Simulation summary

Conduction electrons in chalcopyrite GaAlP$_2$ was studied in r²SCAN+SOC, where its thermopower S with 1e+18 carriers/cm³ at 600 K equals -591 uV/K, its thermopower S with 1e+19 carriers/cm³ at 600 K equals -393 uV/K, its thermopower S with 1e+20 carriers/cm³ at 600 K equals -205 uV/K and its thermopower S with 1e+21 carriers/cm³ at 600 K equals -75 uV/K. CuNO3 (R-3c) was studied in r2SCAN meta-GGA, where its square root of the per-axis mean-square displacement (MSD) of Cu at 0 K equals 0.052 angstrom, its square root of the per-axis mean-square displacement (MSD) of N at 0 K equals 0.056 angstrom and its square root of the per-axis mean-square displacement (MSD) of O at 0 K equals 0.066 angstrom. Within r²SCAN+U, lithium iron(III) phosphate (R-3) (T = 600 K) is found to have a lattice thermal conductivity along the a axis of 1.9 W m-1 K-1, a b-axis lattice thermal conductivity of 1.9 W m-1 K-1 and a κ$_L$ along c of 1.8 W m-1 K-1. Within r2SCAN meta-GGA, AgRuO$_4$ (I4$_1$/a) is found to have a square root of the per-axis mean-square displacement (MSD) of Ag at 298 K of 0.126 angstrom, a square root of the per-axis mean-square displacement (MSD) of Ru at 298 K of 0.104 angstrom and a square root of the per-axis mean-square displacement (MSD) of O at 298 K of 0.126 angstrom. Within r2SCAN meta-GGA, cementite-type Cr$_3$C is found to have a phonon free energy at 50 K of 60 meV/atom, a phonon free energy at 100 K of 59 meV/atom, a phonon free energy at 200 K of 51 meV/atom, a phonon free energy at 298 K of 36 meV/atom, a phonon free energy at 600 K of -51 meV/atom and a phonon free energy at 1000 K of -221 meV/atom. CuOsCl$_6$ (C2/m) was studied in r²SCAN+rVV10 (remark: may be too low, without LO-TO splitting), where its maximum phonon wavenumber equals 365 cm⁻¹. Hf$_2$ZrS$_6$ (C2/m) was studied in r²SCAN+rVV10, where its phonon free energy at 50 K equals 39 meV/atom, its phonon free energy at 100 K equals 36 meV/atom, its phonon free energy at 200 K equals 20 meV/atom, its phonon free energy at 298 K equals -5 meV/atom, its phonon free energy at 600 K equals -125 meV/atom and its phonon free energy at 1000 K equals -343 meV/atom. Within r2SCAN meta-GGA, Ag$_3$Mg$_2$SbO$_6$ (P3$_1$12) is found to have a linear thermal expansion coefficient α$_a$ at room temperature of 11.8 10⁻⁶/K, a linear thermal expansion coefficient α$_b$ at room temperature of 11.8 10⁻⁶/K and a linear thermal expansion coefficient along the c axis at room temperature of 2.3 10⁻⁶/K. famatinite-type Cu$_3$SbSe$_4$ was studied in r²SCAN+SOC (remark: The undoped crystal's own electrons and holes change the coefficient by 10 μV/K or more up to 10²¹ per cm³ at 300 K, up to 10²¹ at 600 K and up to 10²¹ at 900 K, and the second set's often at heavier doping and lower temperature too. Those values hang on the overlap, and on giving electrons and holes the same relaxation time. r2SCAN can close a real gap. HSE06 gives these bands no gap), where its S (undoped, 300 K) equals 22 uV/K, its S (undoped, 600 K) equals 36 uV/K and its S (undoped, 900 K) equals 44 uV/K. Within r²SCAN+rVV10 and r²SCAN, Mg2Cd2TeSe3 (C2) is found to have a maximum longitudinal piezoelectric coefficient e$_{33}$* of 0.24 C/m², an effective d$_{33}$ along the optimum direction of 5.5 pC/N, a maximum shear piezoelectric response d$_{shear}$ of 9.7 pC/N, a magnitude of the piezoelectric charge constant under hydrostatic pressure of 0.2 pC/N, a largest longitudinal open-circuit electric field per unit uniaxial stress of 73.2 mV m/N and a highest thickness coupling coefficient k_t² of 1.0 %. C$_{10}$H$_{10}$Br$_4$MnN$_2$ (C2/c) was studied in r²SCAN+rVV10 and HSE06, where its ω$_{LO}$,max equals 3270 cm⁻¹. MnCr2O4 (Fd-3m) (at 600 K) was studied in r²SCAN+U, where its cubic anharmonic force as a percentage of the harmonic force at classical thermal displacements equals 21, its percentage contribution of four-phonon processes to the scattering of heat-carrying phonons equals 7 and its wave-like tunneling share of κ$_L$ in percent equals 4. YBi$_3$S$_6$ (P2$_1$/m) was studied in r²SCAN+rVV10 and r²SCAN, where its electron polaron coupling constant α equals 1.24, its binding energy of the electron polaron equals 35 meV, its electron effective mass including polaronic renormalisation equals 0.67 m0, its hole–LO-phonon Fröhlich coupling α$_h$ equals 1.75, its hole polaron binding energy equals 50 meV and its hole effective mass including the polaron correction equals 1.5 m0. MnSnTe2 (R-3m) was studied in r²SCAN+rVV10, where its Mn-projected mean phonon frequency equals 116 cm⁻¹, its Sn-projected mean phonon frequency equals 79 cm⁻¹ and its Te-projected mean phonon frequency equals 86 cm⁻¹. Within HSE06+SOC, Ag$_5$VS$_4$F$_2$ (Amm2) is found to have a S (undoped, 600 K) of 4 uV/K and a S (undoped, 900 K) of -19 uV/K. trirutile-type Al$_2$TeO$_6$ was studied in r2SCAN meta-GGA, where its calculated energy band gap equals 3.06 eV.